Calculated properties

- fluorinated monoclinic ZrO2(001), with 7.5 bridging F per nm², after replacing 1.9 O per nm² by 2 F each, removal of one surface atom as ZrF4(g), 1.07 nm² cell: RPBE//r2SCAN+rVV10 (remark: not checked against measurements; a rebuilt layer, which a real surface needn't reach; an upper bound) E_rem, lowest value among the sites found, any ligands sourced from the surface 1.79 eV
- CpZr(NMe2)3/Ti(0001) (clean surface), coverage 0.84 per nm², intact: r2SCAN+rVV10 (remark: partly dissociated, with a bond stretched by over 18%; may include a change of the slab's magnetic state; the slab's magnetism is unchecked; the slab's magnetism is probably much exaggerated; at best metastable, as a reacted form is lower in r2SCAN+rVV10) minimum Zr-Ti distance between adsorbate Zr and surface Ti 2.79 Å, minimum N-Ti distance between adsorbate N and surface Ti 2.20 Å, minimum H-Ti distance between adsorbate H and surface Ti 2.12 Å, largest Zr-C bond length change upon adsorption 2.459 Å, largest Zr-N bond length change upon adsorption 0.309 Å
- a single F adatom on bare GaAs(110): transition-state theory on HSE06//r2SCAN+rVV10 with r2SCAN+rVV10's prefactor (remark: the same calculation in r2SCAN+rVV10 missed its lab check on barriers; the program warned about an electronic state; the prefactor is assumed, and may be tenfold off) adatom hop rate per path along the easy diffusion direction at 25 °C 1.6e-05 s⁻¹, adatom hop rate per path along the easy diffusion direction at 100 °C 0.059 s⁻¹, adatom hop rate per path along the easy diffusion direction at 250 °C 680 s⁻¹, adatom hop rate per path along the easy diffusion direction at 400 °C 120000 s⁻¹
- amorphous In-Ga-Zn oxide (In:Ga:Zn = 4:1:1), O atom (bonded to 3 In and 1 Ga; 2.97 Å from the defect) at interstitial H (charge +1; as a hydroxyl; nearest metals Ga at 2.3 Å, Ga at 2.6 Å, In at 2.7 Å, Zn at 3.2 Å and In at 3.2 Å): r²SCAN (remark: such values missed their lab check; a learned potential made the glass) ¹⁷O quadrupole coupling C_Q (eQV_zz/h) -2.83 MHz, electric-field-gradient (EFG) asymmetry η 0.55
- non-crystalline In-Zn oxide of metal composition In:Zn = 5:1, O atom (bonded to 1 In and 3 Zn; 3.31 Å from the defect) at an O vacancy with one H 3.4 Å away (charge -1; as H on metal; the missing O was bonded to 3 In and 1 Zn; the metals nearest to the vacant site are In at 1.7 Å, In at 2.0 Å, In at 2.4 Å, In at 2.5 Å and Zn at 3.7 Å): HSE06 on r2SCAN geometries (remark: such values missed their lab check; a learned potential made the glass; the structure isn't a minimum in HSE06; it may ionize in a larger cell; metals trap two of the electrons, and in HSE06 such forms are almost never as stable as charge +1) ¹⁷O quadrupole coupling C_Q (eQV_zz/h) 2.36 MHz
- C (space group #227), germanium at a substitutional site neighboring magnesium at a substitutional site (GeC–MgC), charge +1, spin 1/2, about Cs symmetry, nucleus: Ge with 4 C at 1.85 to 2.35 Å and 1 Mg at 2.25 Å, part of the defect, 2.45 Å from the atom with the most spin: r2SCAN on HSE06 geometries (remark: the isotropic part lacks core polarization) isotropic ⁷³Ge hyperfine constant 18.1 MHz, ⁷³Ge anisotropic hf coupling A_aniso (A∥ = A_iso + 2A_aniso) 1.11 MHz
- Pt-Al compound Pt₂Al₃ (space group #164), freestanding 0.81-nm-diameter nanowire oriented along the [0001] direction, 17 atoms per repeat, as Al10Pt7, 300 K, current along the wire: PBEsol on rescaled r2SCAN geometries (remark: not checked against measurements) ballistic Landauer conductance 4.82 G₀, area-normalized ballistic conductance 0.717 ×10¹⁵ S/m², conductance per unit cross section relative to bulk in the ballistic limit 2.17, CRTA conductivity divided by the bulk value at identical τ 1.36
- rhombohedral perovskite LaAlO₃, iron at the aluminum position (FeAl), net spin 5 μB at charge 0 and 4 μB at charge -1: HSE06 (remark: such barriers missed their lab check, and real ones can be far lower) Marcus barrier for electron capture in charge state 0 0.15 eV, height of the crossing point above the initial-state minimum in the configuration coordinate diagram, hole capture at q = -1 1.79 eV, hole capture barrier from Marcus theory (initial charge state -1) 1.77 eV